First-principles data

Task: estimate the r2SCAN result for cubic Hg4 Li3 Rh1 [Im$\bar{3}$m, no. 229].
Answer: magnetic moment per atom 0.00 Bohr magnetons per atom